Simulation summary

With r²SCAN+rVV10, we obtain for SiH$_{3}$(NiPr$_{2}$)(ads) on clean Pd(111) (intact molecule, surface coverage 0.95 nm^-2) (remark: at best metastable, as a reacted form is lower in r2SCAN+rVV10) a d$_{min}$(H_ads-Pd_surf) of 2.22 angstrom, a largest C-H bond length change upon adsorption of 0.017 angstrom and a largest Si-H bond length change upon adsorption of -0.011 angstrom. Calculations on a Hf atom (bonded to 4 Cl, and to 2 O of the surface) of intact adsorbed HfCl4 on amorphous SiO$_{2}$ terminated with 2.1 OSiMe3 and 2.1 OH per nm² (adsorption density 0.69 nm⁻²) with r²SCAN on r²SCAN+rVV10 geometries (remark: one small patch, and a learned potential made the glass; the surface is metastable, as it has a lower form) yield a ground-state Bader charge of Hf of 2.45 e, a q$_{Bader}$(Hf) with the core hole (hole charge included) of 2.47 e and a Bader electron gain ΔN of the adsorbate in response to core ionization (overestimates the transferred charge) of 0.17.